DFT results

formula  space group  system  theory  remark  result
low-density a-InGaZnO4 (ρ = 4.75 g/cm³)  -  O atom (bonded to 2 Ga and 1 Zn at 1.86 to 1.97 Å), defect-free, quenched sample 1  r²SCAN with semicore states  such values missed their lab check; a learned potential made the glass  C_Q(¹⁷O) 5.04 MHz
monoclinic HfO2  P21/c  vacancy of Hf, net spin 1 μB at charge -1 and 0 μB at charge -2, in a metastable form at charge -2  DD-r²SCAN  one charge is never the lowest (negative U); one vibration describes it poorly; such values missed their lab check  Huang-Rhys parameter for charge state -1, from the relaxed geometry of charge state -2 82; ħΩ (charge -1, -1/-2 configuration coordinate) 19 meV; Huang-Rhys parameter for charge state -2, from the relaxed geometry of charge state -1 61; ħΩ (charge -2, -1/-2 configuration coordinate) 30 meV; 0 K emission peak width (FWHM) for capture of a CBM electron by the -1 charge state 0.48 eV
AbA CaC AbA CaC AbA stacking polytype of 5-layer MoSe2  -  sites lettered from the bottom, anions in capitals  rev-vdW-DF2 with spin-orbit coupling  not checked against measurements  conduction band edge at a fraction 0.56 of the path from Γ to K with respect to the vacuum level above the slab -4.345 eV; share of the CBM partial charge density in layer 1 from the bottom 8 %; share of the CBM partial charge density in layer 2 from the bottom 28 %; share of the CBM partial charge density in layer 3 from the bottom 28 %; share of the CBM partial charge density in layer 4 from the bottom 28 %; share of the CBM partial charge density in layer 5 from the bottom 8 %
a-Si3N4 surface bearing 4.3 NH2 groups and 4.3 NH groups per nm²  -  reaction Ru(cymene)(chd) → Ru(cymene)* + chd (Ru(cymene)(chd) = (1,3-cyclohexadiene)(p-cymene)ruthenium), 1.16 nm² cell  r²SCAN+rVV10  its edge-sharing tetrahedra may be unusually reactive; one patch of a glass that a learned potential made; the slab has a lower form  length of the new Ru-N bond in the product 2.32 Å